Calculated properties

rhombohedral BaCaSe₂ in R3̄m was studied in r2SCAN+rVV10 (remark: the crystal is unstable), where its decomposition energy for Se(s) loss equals 4.51 eV per Se atom.